glassy HfF₄, ligand transfer F* + B(CH3)3 → CH3* + BF(CH3)2, which hands CH3 to a top Hf atom (originally bonded to 6 F), 1.39 nm^2 surface supercell by rev-vdW-DF2//r²SCAN+rVV10 (remark: r2SCAN+rVV10 missed its lab check on barriers; a lower path may exist; one site of one small amorphous model) => activation energy from the adsorbed state 0.73 eV, TS energy relative to separated reactants 0.36 eV, ETS − E_products(ads) 0.09 eV, maximum energy climb along the path through desorption, from any state to a later one 1.14 eV
the aqueous equilibrium [Ag(CH2N5)(H2O)] ⇌ [Ag(CH2N5)(OH)]⁻ + H⁺, ligand, in any protonation state: 5-aminotetrazolate by r²SCAN-D4/SMD//B3LYP-D4 with no outer waters and a literature proton hydration energy (remark: the same calculation in ωB97M-V/SMD missed its lab check; the method's mean absolute error on like measurements is 4.0 log units) => pK_a at 25 °C 9.4
amorphous HfO₂ bearing 6.7 fluorine atoms per square nanometer, C atom (bonded to H, 2 C and Hf; one of 5 alike) of intact adsorbed HfCp(NMe2)3, adsorption density 0.84 nm⁻² by HSE06 ΔSCF on r²SCAN+rVV10 geometries (remark: its lab check passed, but had no case like this; one small patch, and a learned potential made the glass; the surface is metastable, as it has a lower form) => BE(C 1s) relative to E_vac of the surface prior to adsorption (single-line experimental calibration) 290.86 eV
amorphous InGaZnO_x (In/Ga/Zn molar ratio 2/1/3), O atom (bonded to 2 In and 2 Zn; 2.97 Å from the defect) at an O vacancy (charge 0; the missing O was bonded to 1 In, 1 Ga and 1 Zn; nearest metals Ga at 1.7 Å, Zn at 1.7 Å, In at 2.2 Å, In at 3.0 Å and Zn at 3.3 Å) by LAK on r²SCAN geometries (remark: such values missed their lab check; a learned potential made the glass) => ¹⁷O quadrupolar coupling constant C_Q 2.80 MHz